We ran BLYP on the tetragonal Ni3Ta2 (100) surface (P4/nmm, no. 129) (7.8 Å film) (remark: doubtful: it includes the strain energy of another functional's geometry) and found that its surface energy is 2.45 J m⁻².
When Zr2Al3 (Fdd2) is calculated with DFT (r2SCAN), the computed E_gap is 0.00 eV.
We ran r²SCAN+SOC on neutral Au_Pt (site 1 of 2) in monoclinic Zn10AuPt4 (C2/m, no. 12) (45-atom cell, from the pure elements) (remark: doubtful: it includes the strain energy of another functional's geometry) and found that its formation energy is 0.55 eV.
We ran hybrid DFT (HSE06) on a thin film exposing the (11-20) face of InAgTi (about 9 Å thick, with Au for the outermost Ag) and found that its electronic density of states near the Fermi level (within about 0.2 eV) is 0.695 states/eV per atom.
We ran DFT (r2SCAN) on Ge_Bi in cubic Pd6BBi2 (Fm-3m, no. 225) (1 in 8) and found that its electronic density of states near the Fermi level (within about 0.4 eV) is 0.572 states/eV per atom.
We ran HISS on Co_Ni in trirutile Ta2NiO6 (1 in 4) and found that its computed maximum bandgap in the neighbourhood of the Fermi energy is 4.915 eV, its computed HOMO-LUMO gap is 4.915 eV, its net spin magnetization integrated over the cell is 9 μB and its largest on-site spin moment is 2.721 μB.
When the orthorhombic MgRb2ClBr3 (100) surface (Immm, no. 71) (7.5 Å film) is calculated with DFT-PBEsol, the valence band maximum below the vacuum level is 5.49 eV.
When the trigonal Ag2Pt3 (10-11) surface (P-3m1, no. 164) (9.4 Å film) is calculated with EAM (force field), the surface energy is 1.83 J m⁻².
We ran DD-r²SCANH on Ga_Al in cubic AlIrZrMg (F-43m, no. 216) (25% Ga) and found that its computed maximum bandgap in the neighbourhood of the Fermi energy is 1.343 eV and its computed HOMO-LUMO gap is 1.343 eV.
When the rhombohedral BiSrO3 (11-20) surface (R-3, no. 148) (12.2 Å film) is calculated with TASK, the valence band maximum below the vacuum level is 5.04 eV.
We ran DFT (r2SCAN) on neutral Fe_Ir in tetragonal IrFeHf2 (P4/mmm, no. 123) (32-atom cell) (remark: doubtful) and found that its net spin magnetization integrated over the cell is 7.409 μB.
We ran DFT (r2SCAN) on the (0001) surface of Sc4Ir3 (R-3m) (14.6 Å film) and found that its surface energy is 1.14 J m⁻².